| Compound | Space group | Method | Volume [A^3/atom] |
|---|---|---|---|
| V2Fe4BeSi | P4/mmm | PBEsol | 10.3 |
| CdAlSbTe | R3m | r²SCAN+rVV10 | 31.6 |